Simulation summary

Q: What does DFT (r2SCAN) give for SrCu₂GeS₄ (#152)?
A: The bulk modulus B is 65 GPa.

Q: What does DFT (r2SCAN) give for CaY₄Ge₄Te (#59)?
A: The bulk modulus B is 68 GPa.

Q: What does DFT (r2SCAN) give for ZnGeN2 (Pca21)?
A: The bulk modulus B is 187 GPa.

Task: estimate the DFT (r2SCAN) result for Hf3Pt2CuInSn2 (P3m1).
Answer: bulk modulus B 138 GPa

Q: What does DFT (r2SCAN) give for Sn9Sb6OSe2 (Cm)?
A: The bulk modulus B is 32 GPa.

Q: What does DFT (r2SCAN) give for TaPd₁₂Al₃ (#123)?
A: The bulk modulus B is 188 GPa.

Task: estimate the DFT (r2SCAN) result for Ge2MoN4 (P63/mmc).
Answer: bulk modulus B 99 GPa

Q: What does DFT (r2SCAN) give for Ti₂₅Mo₅N₂₉ (#75)?
A: The bulk modulus B is 300 GPa.

Task: estimate the DFT (r2SCAN) result for CuMgScS3 (R3m).
Answer: bulk modulus B 82 GPa

Q: What does DFT-PBEsol give for La₂CeYTi₂O₁₀ (#6)?
A: The bulk modulus B is 124 GPa.

Q: What does DFT (r2SCAN) give for Ga₂SnO₄ (#40)?
A: The bulk modulus B is 61 GPa.

Task: estimate the DFT (r2SCAN) result for yttrium oxytelluride (#164).
Answer: bulk modulus B 104 GPa

Task: estimate the DFT (r2SCAN) result for MnAl7Nb7WO32 (Pm).
Answer: bulk modulus B 183 GPa

Task: estimate the r²SCAN+rVV10 result for Pt₃In₂P₂ (#166).
Answer: bulk modulus B 133 GPa

Q: What does DFT (r2SCAN) give for NiIr3Zn4 (Im-3m)?
A: The bulk modulus B is 215 GPa.

Q: What does DFT (r2SCAN) give for LiReO4 (I41cd)?
A: The bulk modulus B is 32 GPa.